Computed values

When the elementary step NCCN* → 2CN* on the Mo(110) surface is calculated with harmonic transition-state theory on rev-vdW-DF2 (remark: this method missed its lab check on barriers), the 200 °C forward rate constant, log10(k/s⁻¹) is 9.0, the 300 °C forward rate constant, log10(k/s⁻¹) is 9.8, the 400 °C forward rate constant, log10(k/s⁻¹) is 10.3 and the log10 k$_{b}$ (s⁻¹ per site, unit coverages) at 300 °C is 0.4.